First-principles data

According to r2SCAN+rVV10, Y2Bi4O8Te [Cmmm] has a bulk modulus B of 56 GPa.
At the r2SCAN+rVV10 level, K4AgAsSe [R3m] shows a bulk modulus B of 19 GPa.
At the r2SCAN+rVV10 level, Be3Zn2MgTe6 [Pna21, #33] shows a bulk modulus B of 53 GPa.
At the r2SCAN meta-GGA level, GaNbTi3Ge7 [Imm2, #44] shows a bulk modulus B of 123 GPa.
According to r2SCAN meta-GGA, RuNbB2 [Pnma, #62] has a bulk modulus B of 276 GPa.
At the r2SCAN+D4 level, CdI2-type GeTe2 shows a bulk modulus B of 27 GPa.
At the r2SCAN+rVV10 level, Bi2GeS4 [R-3m, #166] shows a bulk modulus B of 40 GPa.
At the r2SCAN+U level, CrMoO4 [Cmmm] shows a bulk modulus B of 240 GPa.
According to r2SCAN meta-GGA, V5Ta5Rb6O28 [Cm, #8] has a bulk modulus B of 85 GPa.
According to r2SCAN meta-GGA, Al2CuPN4 [I-4, #82] has a bulk modulus B of 224 GPa.
At the r2SCAN meta-GGA level, Ho3Sb5O12 [I-43m] shows a bulk modulus B of 75 GPa.
At the r2SCAN meta-GGA level, Al3TaN4 [P63/mmc] shows a bulk modulus B of 298 GPa.